Formula; Space group; Theory; E_form [eV atom⁻¹]
Co₂CuGe₃; C2/m; r2SCAN; 0.01
TiTaN₂; R3̄m; r2SCAN; -1.49
PtInSi₂; P1̄; r2SCAN; -0.33
Bi₂As; C2/m; r²SCAN+rVV10; 0.02
Li₂Ti₂VN₅; P1̄; r2SCAN; -1.36
Cu₂VO₅; C2/c; r2SCAN; -1.44
MnTiIrO₆; Pna2₁; r²SCAN+U; -1.99
Cu₂ZnMnIn₂O₆; Pm; r²SCAN+U; -1.48